DFT results

When amorphous Ga–Zn mixed oxide, Ga:Zn = 1:5 in at.% is calculated with HISS (remark: a learned potential made the glass; larger cells give narrower gaps), the theoretical electronic band gap, tail states included is 3.41 eV.

We ran DD-PBE0 on amorphous In-Al oxide (In:Al = 2:1) (remark: a learned potential made the glass; not checked against measurements; larger cells give narrower gaps) and found that its theoretical electronic band gap, tail states included is 3.70 eV.

We ran HSE on amorphous Ga–Zn mixed oxide, Ga:Zn = 1:2 in at.% (remark: a learned potential made the glass; this method's gaps are too narrow, to judge by measurements; larger cells give narrower gaps) and found that its theoretical electronic band gap, tail states included is 2.76 eV.

We ran HSE06 on r²SCAN+rVV10 cells on glassy As2Se3 (remark: a learned potential made the glass) and found that its theoretical HOMO-LUMO gap, band tails counted is 2.00 eV.

We ran r²SCAN on r²SCAN+rVV10 cells on amorphous Ta3N5 (remark: a learned potential made the glass) and found that its theoretical HOMO-LUMO gap, band tails counted is 1.71 eV.

When amorphous indium gallium zinc oxide with In:Ga:Zn = 5:1:6 is calculated with DD-PBE0 (remark: a learned potential made the glass; larger cells give narrower gaps), the theoretical electronic band gap, tail states included is 2.91 eV.

We ran DD-PBE0 on amorphous In–Si mixed oxide, In:Si = 14:1 in at.% (remark: a learned potential made the glass; not checked against measurements; larger cells give narrower gaps) and found that its theoretical electronic band gap, tail states included is 2.80 eV.

When amorphous In-Ga-Zn oxide (In:Ga:Zn = 1:1:4) is calculated with DD-PBE0 (remark: a learned potential made the glass; larger cells give narrower gaps), the theoretical electronic band gap, tail states included is 3.28 eV.

We ran r²SCAN+rVV10 on glassy SrTiO3 (remark: a learned potential made the glass) and found that its theoretical HOMO-LUMO gap, band tails counted is 3.56 eV.

When amorphous indium gallium zinc oxide with In:Ga:Zn = 2:1:2 is calculated with HSE (remark: a learned potential made the glass; this method's gaps are too narrow, to judge by measurements; larger cells give narrower gaps), the theoretical electronic band gap, tail states included is 2.32 eV.

We ran G0W0 from r²SCAN on amorphous InGaZnO4 (cooled at 3 K/ps) (remark: a learned potential made the glass; larger cells give narrower gaps) and found that its theoretical electronic band gap, tail states included is 3.06 eV.